rhombohedral ScCaS2 in R-3m, No. 166, neutral calcium-site vacancy, supercell size: 28 atoms; PBEsol; density of electronic states g(E) within roughly 0.4 eV on either side of the Fermi level 0.369 states/eV per atom
(101)-oriented tetragonal AuPtCa4 surface in P4/mmm, No. 123, 16.2-Å-thick slab; r2SCAN; density of electronic states g(E) within roughly 0.2 eV on either side of the Fermi level 0.388 states/eV per atom
cubic PdLaSi in P2_13, No. 198; optB88-vdW (remark: doubtful: it includes the strain energy of another functional's geometry); formation energy per atom -0.9 eV per atom
orthorhombic BiSr5As2 in Fmmm, No. 69; SOGGA11; density of electronic states g(E) within roughly 0.4 eV on either side of the Fermi level 0.302 states/eV per atom